Simulation summary

Within Meep, on r2SCAN+rVV10, AgInTeSe [I2₁2₁2₁, orthorhombic] (gap: own, wavelength: 248, period: 100, width: 30, height: 150) is found to have an extinction ratio of the wire grid at 248 nm of 40.5 dB and a wire-grid polarizer transmittance at 248 nm of 43 %. Within an index that was given by hand, Rb₂Zn₃Te₄ [Ibam, orthorhombic] (gap: HSE06, wavelength: 248, period: 100, width: 30, height: 150) (remark: a lower bound, with an index that was given by hand) is found to have an extinction ratio of the wire grid at 248 nm of 66.1 dB. Within Meep, on PBEsol with the gap of HSE06, BaSrMgMoO₆ [F4̄3m, cubic] (gap: HSE06, wavelength: 248, period: 100, width: 30, height: 150) is found to have an extinction ratio of the wire grid at 248 nm of 39.4 dB and a wire-grid polarizer transmittance at 248 nm of 43 %. Within Meep, on r2SCAN, Co₃Ru [P6̄m2, hexagonal] is found to have an extinction ratio of the wire grid at 248 nm of 21.4 dB and a wire-grid polarizer transmittance at 248 nm of 52 %. Within Meep, on r2SCAN with the gap of HSE06, Ba₂BiAlSe₅ [Pnma, orthorhombic] is found to have an extinction ratio of the wire grid at 248 nm of 32.7 dB and a wire-grid polarizer transmittance at 248 nm of 45 %. chalcopyrite silver indium ditelluride was studied in Meep, on r2SCAN+rVV10 with the gap of HSE06, where its extinction ratio of the wire grid at 248 nm equals 40.4 dB and its wire-grid polarizer transmittance at 248 nm equals 41 %. Ag2CdSiTe4 [I-4] was studied in Meep, on r2SCAN with the gap of HSE06, where its extinction ratio of the wire grid at 248 nm equals 40.7 dB and its wire-grid polarizer transmittance at 248 nm equals 43 %. MgIn₂Te₂Se₂ [C2, monoclinic] was studied in Meep, on r2SCAN+rVV10 with the gap of HSE06, where its extinction ratio of the wire grid at 248 nm equals 48.2 dB and its wire-grid polarizer transmittance at 248 nm equals 39 %. Ca₂LaBiTe₂ [P3̄m1, trigonal] was studied in Meep, on r2SCAN with the gap of HSE06, where its extinction ratio of the wire grid at 248 nm equals 37.9 dB and its wire-grid polarizer transmittance at 248 nm equals 43 %. PbO [R3] was studied in Meep, on r2SCAN with the gap of HSE06, where its extinction ratio of the wire grid at 248 nm equals 36.3 dB and its wire-grid polarizer transmittance at 248 nm equals 44 %. Within Meep, on r2SCAN+rVV10, Ta₂Re₄B₃ [Ima2, orthorhombic] is found to have an extinction ratio of the wire grid at 248 nm of 36.0 dB and a wire-grid polarizer transmittance at 248 nm of 45 %. cation-ordered orthorhombic zinc titanium nitride was studied in Meep, on r2SCAN with the gap of HSE06, where its extinction ratio of the wire grid at 248 nm equals 46.1 dB and its wire-grid polarizer transmittance at 248 nm equals 31 %. Within Meep, on r2SCAN, Co3RuB5 [P-1] (gap: HSE06, wavelength: 248, period: 100, width: 30, height: 150) is found to have an extinction ratio of the wire grid at 248 nm of 39.4 dB and a wire-grid polarizer transmittance at 248 nm of 43 %. Within Meep, on r2SCAN+rVV10 with the gap of HSE06, bismuth copper oxysulfide (BiCuOS) [P4/nmm, tetragonal] is found to have an extinction ratio of the wire grid at 248 nm of 42.3 dB and a wire-grid polarizer transmittance at 248 nm of 43 %. Within Meep, on r2SCAN, La₆TiRu₂N₉ [Immm, orthorhombic] (gap: HSE06, wavelength: 248, period: 100, width: 30, height: 150) is found to have an extinction ratio of the wire grid at 248 nm of 31.3 dB and a wire-grid polarizer transmittance at 248 nm of 46 %. Within Meep, on r2SCAN, La₂NiIrSi₂ [Imm2, orthorhombic] (gap: HSE06, wavelength: 248, period: 100, width: 30, height: 150) is found to have an extinction ratio of the wire grid at 248 nm of 27.9 dB and a wire-grid polarizer transmittance at 248 nm of 44 %.